DFT results

When Te on O's site in monoclinic HfO2 (P21/c) (on the O site with 4 Hf neighbours at a mean 2.20 Å, net spin 0 μB at charge +4 and 1 μB at charge +3) is calculated with HISS + one-dimensional multiphonon theory with HSE06 coupling (remark: it has rearranged away from the named sites; one charge is never the lowest (negative U); an unsure charge correction; from an extrapolated curve; other routes probably dominate; such values missed their lab check badly, and real capture can be far faster), the electron capture cross section by direct multiphonon emission at 300 K for the defect in charge state +4 is 6e-19 cm². We ran HSE06 on r2SCAN geometries on an O atom (neighbours Ga at 1.89 Å (which has 4 O), Zn at 1.98 Å (4 O), Zn at 2.03 Å (4 O), Zn at 2.10 Å (3 O); 3.37 Å from the defect) at an O vacancy (charge +1; the missing O was bonded to 4 Zn; nearest metals Zn at 1.8 Å, Zn at 2.3 Å, Zn at 2.5 Å, Zn at 2.7 Å and Zn at 3.1 Å) in amorphous gallium zinc oxide with an atomic Ga:Zn ratio of 1:5 (remark: a learned potential made the glass; it may ionize in a larger cell; this form is never the stable one in HSE06) and found that its s-orbital spin population in the atom's PAW sphere is 0.010 electrons and its p-orbital spin population in the atom's PAW sphere is 0.025 electrons. We ran rev-vdW-DF2 on an ordered monolayer of the phosphonic acid C8H19O3P (R-PO(OH)2 → RPO3* + H2, R = octyl) on pristine (111) facet of Au (3.92 molecules per square nanometre, with 2 in the computational cell) (remark: this kind of calculation missed its lab check; such tilts were far too large; without the herringbone reconstruction) and found that its average angle between the molecular tails and the surface normal is 45 °. We ran B2GP-PLYP-D3(BJ)//ωB97X-D3(BJ) on the AlCl + CF3 dissociation channel of the isolated Al(CF3)Cl molecule (remark: not checked against measurements) and found that its ΔE_diss(0 K) is 1.25 eV. We ran r2SCAN-D4//ωB97X-D3(BJ) on the gas-phase dissociative ionization e⁻ + GeCl3(NEtMe) → GeCl2(NEtMe) + Cl⁺ + 2 e⁻ (remark: not checked against measurements) and found that its 0 K thermochemical limit for the reaction is 16.64 eV. When the aqueous reaction H2O + Zr(OH)3(OZrF(OH)2) → ZrF(OH)3 + Zr(OH)4 (undissociated molecules at 1 mol/L in pure water, no explicit solvent) is calculated with LC-ωPBE-D3(BJ)/SMD//B3LYP-D4 (remark: checked against only a few measurements), the ΔG at 25 °C is 5.6 kJ/mol. When the Cl_N defect in hexagonal InN is calculated with r2SCAN with HSE06 band edges (remark: a further charge may be stable; this method missed its lab check), the highest stable charge state is 2 e and the q_min (lowest stable charge state) is 0.00 e. When the band of the O-H stretch of hydrogen-bonded OH bonded to two Al (the higher in wavenumber of 2 such; one mode per cell) at the reacting site after the step O-H* + SiMe3(NMe2) → O-SiMe3* + HNMe2 on hydroxylated α-Al2O3(0001) surface with 15.3 bridging OH groups per nm² (in-plane cell area of 1.4 nm²) is calculated with r2SCAN+rVV10 (remark: the product may have lower forms), the average length of the stretching bonds is 0.960 Å, the Cartesian interatomic force constant along the bond is 48.6 eV/Å² and the d(H···O) is 2.02 Å. When Hf0.5Zr0.5O2, tetragonal, S.G. P42/nmc, 6.25% of cation sites occupied by Ce (0% biaxial strain relative to the polar phase's (111) plane, lowest-energy orientation for this phase, one Hf15Zr15Ce2O64 SQS cell) is calculated with r2SCAN meta-GGA (remark: not checked against measurements), the mean high-frequency relative permittivity is 5.04. We ran PBEsol + Boltzmann transport with a constant relaxation time on Hf5Ir3 (P6_3/mcm) (cell and coordinates from the r²SCAN meta-GGA) (remark: the same calculation in r2SCAN missed its lab check on Hall coefficients for a constant mean free path; so anisotropic that a polycrystal's value can lie far from the mean) and found that its weak-field ordinary Hall coefficient at 295 K with the magnetic field along the a axis is 3.15 ×10⁻¹⁰ m³/C, its low-field ordinary Hall coefficient RH at 295 K for B ∥ c is -17.1 ×10⁻¹⁰ m³/C and its ordinary ⟨RH⟩ (295 K, B → 0, orientation average) is -3.59 ×10⁻¹⁰ m³/C. We ran rev-vdW-DF2 on r2SCAN+rVV10 geometries on one HF molecule in Si32C16O48H32 supercell representing OSG (SiCOH) with one CH2 bridge per three oxygen bridges (bottleneck ring of one model cell (9 Si, 3 C, 6 O), center-to-nearest-atom distance 1.52 Å in the undisturbed glass, minimum contact distance 2.17 Å (F···H)) (remark: not checked against measurements; the glass is a bond-switching model) and found that its activation energy for permeation, from the gas phase to the top of the easiest path through the glass is -0.04 eV and its activation energy for diffusion, from the most stable site to the top of the easiest path through the glass is 0.50 eV. When an O atom (bonded to 2 In, 1 Ga and 1 Zn; 3.28 Å from the defect) at an O vacancy (charge +2; the missing O was bonded to 2 In and 1 Ga; nearest metals In at 1.9 Å, In at 2.5 Å, Ga at 2.7 Å, Ga at 3.4 Å and In at 3.8 Å) in low-density amorphous structure of InGaZnO4 at 4.75 grams per cubic centimetre is calculated with HSE06 on r2SCAN geometries (remark: such values missed their lab check; a learned potential made the glass), the nuclear quadrupole coupling constant C_Q of ¹⁷O is 1.72 MHz. When P migration by the interstitial mechanism in W (Im-3m) is calculated with PBEsol + harmonic transition-state theory on rescaled r2SCAN geometries and vibrations (remark: not checked against measurements; the barrier differs much at the rougher settings that chose the path; most of the impurity would be trapped at vacancies, so a measured diffusivity would be lower), the log10 of the diffusion coefficient in m²/s at 100 °C is -11.9, the log10 of the diffusion coefficient in m²/s at 400 °C is -9.9, the log10 of the diffusion coefficient in m²/s at 800 °C is -8.9, the Arrhenius activation energy Ea of diffusion at 400 °C is 0.34 eV and the log₁₀[D₀/(m² s⁻¹)] at 400 °C is -7.3. When an isolated pair of neutral B and Y atoms (lowest electronic state found, relative to the separate atoms) is calculated with scalar-relativistic r2SCAN (remark: not checked against measurements), the V(r = 0.125 Å) is 9165.8 eV, the V(r = 0.15 Å) is 6615.2 eV, the V(r = 0.2 Å) is 3838.5 eV, the V(r = 0.25 Å) is 2486.0 eV, the V(r = 0.3 Å) is 1702.7 eV and the V(r = 0.35 Å) is 1183.5 eV. When gaseous TiBr⁻ (anion of: titanium monobromide) is calculated with ωB97M-V//ωB97X-D3(BJ), the GS spin multiplicity is 3. When CCHCHCC on the Al/Ni-terminated (110) surface of NiAl is calculated with rev-vdW-DF2, the smallest bond length between C of the adsorbate and Ni of the surface is 1.97 Å, the smallest bond length between C of the adsorbate and Al of the surface is 2.09 Å, the maximum C–C bond distance in the adsorbate is 1.44 Å and the longest C-H bond length in the adsorbate is 1.10 Å. When the first intermediate in the aqueous cleavage of the B-N bond of B(OH)2-NHB(NH2)2 (a cluster model of boron nitride) by acid hydrolysis with H3O⁺ (3 further explicit waters, etchant at 1 mol/L, associative path; at this point: adduct) is calculated with B3LYP-D4/C-PCM, the B–N distance to the leaving group is 1.629 Å. We ran r2SCAN+rVV10 on polar orthorhombic (Pca21) HfO2 with Y on 6.25% of the cation sites and compensating vacancies on 1.56% of the O sites (cell and ions relaxed to zero stress, single Hf30Y2O63 SQS cell) and found that its ρ is 10.136 g/cm³ and its effective phonon frequency of the polar modes is 305 cm-1. When the ligand transfer O* + Hacac → O-H* + acac*, which hands acac to a top Cu atom (originally bonded to 1 O) on bare Cu2O(111) surface (surface area of 1.24 nm² per cell) is calculated with HSE06-D3(BJ)//r2SCAN+rVV10 (remark: not checked against measurements), the adsorption energy before reaction (negative if bound) is -1.56 eV and the energy of reaction, separated reactants to product is -1.61 eV. Measurements on Ir3V (Pm-3m) find a = 3.812 Å (L1_2). When L12 Ir3V is calculated with RPBE, the length of lattice vector a is 3.851 Å. We ran r2SCAN+rVV10 on isolated Ti atom on substrate-free 1H-WSe2 single layer with a same-side Se vacancy pair on nearest-neighbour sites of the upper face (at the site where it settles coming from above) and found that its net Bader charge of Ti is 1.12 e, its Hirshfeld spin moment of Ti is 0.00 Bohr magnetons, its net spin magnetization is 0 Bohr magnetons, its shortest Ti–W interatomic distance is 2.58 Å and its shortest Ti–Se interatomic distance is 2.82 Å. When α-Zr (P6_3/mmc) (cell and coordinates from the r²SCAN meta-GGA) is calculated with LAK, the resistivity–mean free path product for transport along a, constant-λ approximation is 16.6 ×10⁻¹⁶ Ω m², the ρλ along the c axis at constant λ is 12.5 ×10⁻¹⁶ Ω m² and the ρλ product (constant mean free path, from the direction-averaged conductivity) is 15.0 ×10⁻¹⁶ Ω m². When an In atom (bonded to 5 O; 3.96 Å from the defect) at an O vacancy (charge +2; the missing O was bonded to 1 In, 1 Ga and 1 Zn; nearest metals Zn at 2.1 Å, Ga at 2.4 Å, In at 2.5 Å, In at 3.0 Å and Zn at 3.0 Å) in a-In–Ga–Zn–O with cation ratio In:Ga:Zn = 4:2:3 is calculated with r2SCAN meta-GGA (remark: such values missed their lab check, which had only other elements; a learned potential made the glass), the indium-115 quadrupolar coupling C_Q is -226 MHz and the quadrupolar asymmetry parameter ηQ is 0.33. When charge-compensated La/Si co-doped polar orthorhombic Hf0.5Zr0.5O2 (Pca2_1) with La on 6.25% and Si on 3.12% of cation sites and vacancies on 1.56% of O sites (cell and ions relaxed to zero stress, single Zr15Hf14La2SiO63 SQS cell) is calculated with DFT-LDA (remark: not checked against measurements), the arithmetic mean of the Voigt and Reuss bulk moduli is 205 GPa and the shear modulus (Voigt–Reuss–Hill average) is 93 GPa.